Simulation summary

Na2Si (P3121) by DFT (r2SCAN) => formation energy per atom 0.14 eV/atom
K$_4$FeTe$_3$ (P2$_1$/m, No. 11) by DFT (r2SCAN) => volumetric mass density 3.02 g/cm^3, energy above the lowest-energy combination of other phases 25 meV/atom, cohesive energy (E$_{coh}$) 2.83 eV/atom
MgZrAs$_2$Se$_6$ (P$\bar{1}$, No. 2) by r²SCAN+rVV10 => calculated smallest valence-to-conduction band separation at the same k-point 0.52 eV
BeGa$_2$SiN$_4$ (Pc, No. 7) by DFT (r2SCAN) => net spin moment 0.00 μB/atom
NaAlTe$_2$(101) (C2, No. 5) by DFT (r2SCAN) => specific surface energy 0.05 J/m^2
Ni$_2$Mo$_3$Cl$_{14}$ (C2/m, No. 12) by r²SCAN+U+rVV10 => compression modulus 22 GPa
Cs$_2$PbZnO$_4$ (I$\bar{4}$, No. 82) by DFT (r2SCAN) => volumetric mass density 6.19 g/cm^3, energy above the lowest-energy combination of other phases 48 meV/atom, cohesive energy (E$_{coh}$) 3.50 eV/atom
Sc(AsF$_6$)F$_2$ (C2/m, No. 12) by r²SCAN+rVV10 => net spin moment 0.00 μB/atom
SrAu$_5$Al$_2$As (R3m, No. 160) by DFT (PBEsol) => net spin moment 0.00 μB/atom
Y$_4$MnCoSi$_4$ (P2$_1$/m, No. 11) by DFT (r2SCAN) => volumetric mass density 4.94 g/cm^3, energy above the lowest-energy combination of other phases 14 meV/atom, cohesive energy (E$_{coh}$) 5.08 eV/atom, electronic DOS g(E$_F$) 0.41 per eV per atom
La$_2$NiO$_3$(O$_2$) (Cc, No. 9) by r²SCAN+U => volume per atom 12.9 A^3/atom
Ti2NbMo (Imm2) by DFT (r2SCAN) => volumetric mass density 7.02 g/cm^3, energy above the lowest-energy combination of other phases 28 meV/atom, cohesive energy (E$_{coh}$) 5.40 eV/atom, electronic DOS g(E$_F$) 1.45 per eV per atom
BaSn$_2$As$_2$ (P4$_2$mc, No. 105) by r²SCAN+rVV10 => compression modulus 41 GPa
Co$_2$O$_3$ (I$\bar{4}$m2, No. 119), start: r²SCAN by spin-polarised G0W0 from r²SCAN => E(lowest empty d) − E$_{CBM}$ (G0W0, r2SCAN starting point) 0.00 eV
Au$_2$CSe (P1, No. 1) by r²SCAN+rVV10 => volumetric mass density 11.09 g/cm^3, energy above the lowest-energy combination of other phases 47 meV/atom, cohesive energy (E$_{coh}$) 4.51 eV/atom, electronic DOS g(E$_F$) 0.17 per eV per atom
Sr$_2$ZnO$_3$ (Pnma, No. 62) by DFT (r2SCAN) => net spin moment 0.00 μB/atom
Ba2NiRuTe6 (P21212) by DFT (r2SCAN) => formation energy per atom -0.97 eV/atom
Co2FeSbO6 (Pna21) by r²SCAN+U => largest atomic magnetic moment 3.87 μB, saturation magnetisation μ_0M_s 0.00 T, energy by which FM order is favored over the best competing order -49 meV per magnetic atom
BaCu$_3$PSe$_5$ (P1, No. 1) by DFT (r2SCAN) => volume per atom 24.1 A^3/atom
SmCo₄B₄ (P4₂/n, no. 86) by DFT (r2SCAN) => formation energy per atom -0.42 eV/atom
ZnGeSiO5 (P2/c) by r²SCAN+rVV10 => volumetric mass density 3.49 g/cm^3, energy above the lowest-energy combination of other phases 108 meV/atom, cohesive energy (E$_{coh}$) 5.29 eV/atom
Mg$_3$Mn$_2$N$_4$ (Pmmn, No. 59) by hybrid DFT (HSE06) => volume per atom 10.4 A^3/atom
Mg$_6$Pb$_2$Si (Immm, No. 71) by DFT (r2SCAN) => net spin moment 0.00 μB/atom
CrRuO₅ (Pnma, no. 62) by r²SCAN+rVV10 => largest atomic magnetic moment 0.55 μB, saturation magnetisation μ_0M_s 0.00 T, unsigned degree of spin polarisation at E$_F$ 0.00 %, energy by which FM order is favored over the best competing order -44 meV per magnetic atom